DFT results

## SrLaAu2Ge2 (Imm2)
r²SCAN results
reflectance (450 nm): 35 %
reflectance (550 nm): 44 %
reflectance (633 nm): 52 %
reflectance (650 nm): 53 %

## Ti2Ge3Si (Pmma)
r²SCAN results
reflectance (450 nm): 53 %
reflectance (550 nm): 52 %
reflectance (633 nm): 53 %
reflectance (650 nm): 53 %

## SrPd6Sb4 (P-6m2)
r²SCAN results
reflectance (450 nm): 37 %
reflectance (550 nm): 48 %
reflectance (633 nm): 57 %
reflectance (650 nm): 59 %

## Mg2Rh3Si (Cmmm)
r²SCAN results
reflectance (450 nm): 49 %
reflectance (550 nm): 52 %
reflectance (633 nm): 54 %
reflectance (650 nm): 54 %